Computed values

TASK run on PtFe [Pmma, orthorhombic], V_Fe^×, calculated in a cell of 32 atoms finished: density of states within about 0.4 eV of the Fermi level = 0.694 states/eV per atom, spin polarisation near the Fermi level = -3.22 %, net spin moment of the cell = 3.241 μB, largest spin moment on one atom = 3.482 μB
SCAN+rVV10 run on Zr2TiPt4Si4 [Immm] finished: formation energy = -1.13 eV/atom
MACE-MPA-0 (machine-learned potential) run on SrGe2O5 [P-1], Al substituting for Ge (site 1 of 3), 1 in 8 finished: substitution energy = -2.46 eV
r2SCAN meta-GGA run on TiRbSe2 [C2/c, monoclinic] (remark: doubtful) finished: hole mass (harmonic mean over directions) = 4.022 m_e
r2SCAN meta-GGA run on AuPtRh2Mg4 [R-3m, rhombohedral], (10-10) slab, 6.4 Å thick film finished: mean distance to the nearest neighbour = 2.617 Å, distance between the film's outermost nuclei = 5.316 Å, shortest distance between two atoms = 2.459 Å
HSE06 hybrid DFT run on HgZnSTe [P-4m2], As substituting for Te (next to 4 Hg), 1 in 8 (remark: doubtful) finished: net spin moment of the cell = 1 μB
r2SCAN meta-GGA run on Au4RhSc5 [P4/mmm, tetragonal], Sc_Au^× (8-fold site), relative to the pure elements, supercell of 40 atoms finished: formation energy = 1.93 eV
WC run on In9Y2Mg [P4/mmm, tetragonal], Y_In^× (site 1 of 4), calculated in a cell of 24 atoms finished: density of states within about 0.4 eV of the Fermi level = 0.506 states/eV per atom
r2SCAN meta-GGA run on Pb5CdS6 [P-3m1], neutral S vacancy (site 2 of 3), 36-atom cell finished: mean outward shift of the defect site's first shell of neighbours = -0.089 Å, largest shift of a host atom = 0.114 Å
PBEsol+DMFT run on Nb4VSn2 [R-3m], (0001) surface, 13.1 Å film finished: largest lasting moment of a d shell in the paramagnet = 0.384 μB, largest instantaneous moment of a d shell = 1.929 μB, mass enhancement of the quasiparticles = 1.228
mBEEF run on YPdGe2 [Cmcm], (001) surface, 4.3 Å film finished: work function = 4.43 eV
HSE06 hybrid DFT run on Bi2LuO4At [P4/mmm, tetragonal], Mg_Bi, substituted fraction x = 1/8 (remark: doubtful) finished: net spin moment of the cell = 0.000 μB, largest spin moment on one atom = 0.000 μB